crystal; case; method; Nb–I distance (bond broken in the reaction) [Å]; Mayer bond order of the Nb–I bond broken in the reaction; B–Cl distance (bond broken in the reaction) [Å]; Mayer bond order of the B–Cl bond broken in the reaction; niobium–chlorine distance for the bond that the reaction forms [Å]; bond order (Mayer) of the Nb–Cl bond formed on going from reactants to products
TS for the homogeneous vapor-phase exchange of ligands that converts NbI5 and BCl3 into NbClI4 and BCl2I; step 1 of 2 on the singlet surface; ωB97X-D3(BJ); 2.76; 0.95; 1.83; 0.99; 2.79; 0.40